Calculated properties

[DFT (PBEsol)] orthorhombic titanium niobium silicide TiNbSi4 (010) surface [#38], thickness t = 7.0 Å: work function = 4.60 eV
[PET-OMat-S (machine-learned potential)] NaCl-type scandium monosulphide (110) surface, thickness t = 3.6 Å: surface formation energy = 0.97 J/m²